We ran rMS-RPBEl on Kr (Im-3m) (remark: doubtful) and found that its m$_{h}$* (harmonic average over directions) is 3.272 m₀. We ran rVV10 on monoclinic Sn$_{2}$H$_{4}$O$_{2}$SSe (#7) and found that its m$_{h}$* (harmonic average over directions) is 1.265 m₀. When cubic CsPbCl$_{3}$ (#221) is calculated with GGA-PBEsol, the m$_{h}$* (harmonic average over directions) is 0.177 m₀. We ran r2SCAN+D3(BJ) on monoclinic C$_{6}$H$_{14}$N$_{2}$ (#14) and found that its m$_{h}$* (harmonic average over directions) is 2.186 m₀.